Calculated properties

r²SCAN+rVV10 predicts that a (100)-oriented surface of Ag₂ZrTe₃ (space group No. 12) (terminated by Ag over Te) has a directionally averaged tensile surface stress of -0.3 N/m.
r²SCAN predicts that the (111) surface of LaNi2Al3 (space group Cmcm) (ending in NiAl2 over Al) has a directionally averaged tensile surface stress of 1.6 N/m.
r²SCAN on a learned potential's paths predicts that boron vacancy hopping in hexagonal vanadium diboride (path: the easiest that leads in all three directions) has a 3D migration barrier of 3.56 eV.
r²SCAN predicts that a (100)-oriented surface of calcium tetraboride (space group No. 127) (terminated by Ca over B) has an electron work function of 3.60 eV.
Measurements on Sb2Se3 (Pnma) find an electron affinity of 4.15 eV. HSE gives a (100)-oriented surface of diantimony triselenide (space group No. 43) (terminated by Sb over Se, from the bulk band edges) an E_vac − E_CBM of 3.99 eV.
r²SCAN+rVV10 with HSE06 band edges predicts that iron replacing lanthanum (Fe_La) in LaBi₃Se₆ (space group No. 11) has a zero-phonon line (ZPL) for electron capture at q = 0 of 1.16 eV, an E_rel (e⁻ capture at q = 0) of 0.26 eV, an avg. phonon energy (e⁻ capture at q = 0) of 18 meV, a lower-bound estimate of the Huang–Rhys parameter S for electron trapping in charge state 0 of 14.6, a classical barrier for nonradiative electron capture in the 0 charge state of 0.80 eV and an emission maximum assuming radiative electron capture by a center of charge 0 of 0.90 eV.
r²SCAN+rVV10 gives a (001)-oriented surface of Y₅PTe₅ (space group No. 12) (terminated by half a plane of Te over Te and Y) a directionally averaged tensile surface stress of 0.6 N/m.
r²SCAN with HSE06 band edges gives C on O's site in RbNbO3 (space group P4mm) (site 2c at 0.5 0 0.6) a N_unpaired (q = -2) of 0.00.